DFT results

When Cd2 S3 Se1 Sn2 (Cm) is calculated with PBEsol, the bulk modulus B is 65 GPa.

When Ge1 La1 Nb1 (P4/nmm) is calculated with PET-OMat-S (machine-learned potential), the lowest optical phonon frequency at Γ (imaginary shown as negative) is 76.31 cm-1.